Computed values

r²SCAN+rVV10 gives trigonal Sb3AsTe2 [P-3m1] an enthalpy of formation of -0.05 eV/atom.
GGA-PBEsol gives Ca5YGe3 [Imm2] an enthalpy of formation of -0.60 eV/atom.